First-principles data

With PBEsol, we obtain for tetragonal MgPb$_{3}$O$_{4}$ [P4/mmm, tetragonal] a lowest optical phonon at the zone centre (negative if imaginary) of -358.8 cm⁻¹.

With MACE-MPA-0 (machine-learned potential), we obtain for rhombohedral ordered Mg$_{0.5}$Zn$_{0.5}$SiO$_{3}$ [R3, rhombohedral] a lowest optical phonon at the zone centre (negative if imaginary) of 136.0 cm⁻¹.

With MACE-MPA-0 (machine-learned potential), we obtain for LiNbO2 [P63/mmc] (+3% biaxial strain in the (0001) plane, other dimensions held) a lowest optical phonon at the zone centre (negative if imaginary) of 57.23 cm⁻¹.

Calculations on cubic LaSc$_{3}$N [Pm-3m, cubic] with LDA yield a lowest optical phonon at the zone centre (negative if imaginary) of 112.1 cm⁻¹.

Calculations on trigonal PtCoAsI [P3m1, trigonal] with SevenNet-0 (machine-learned potential) yield a lowest optical phonon at the zone centre (negative if imaginary) of 43.12 cm⁻¹.

With rev-vdW-DF2, we obtain for trigonal Si$_{3}$H [P-3m1, trigonal] (-2% (0001) biaxial strain) a lowest optical phonon at the zone centre (negative if imaginary) of 74.39 cm⁻¹.

Calculations on monoclinic PtHfS$_{2}$Te$_{2}$ [Cm, monoclinic] with PET-MAD-S 1.6 (machine-learned potential) yield a lowest optical phonon at the zone centre (negative if imaginary) of 48.02 cm⁻¹.

With PBEsol, we obtain for a sheet of ScSbI$_{6}$ a lowest optical phonon at the zone centre (negative if imaginary) of 31.60 cm⁻¹.